Simulation summary

With r²SCAN, we obtain for Yb2SnTaO6 [C2/m] a states at Fermi level with spin-orbit coupling of 1.08 per eV per atom.

Calculations on Al1 Au1 Hf2 [P4/mmm] with r²SCAN yield a states at Fermi level with spin-orbit coupling of 0.79 per eV per atom.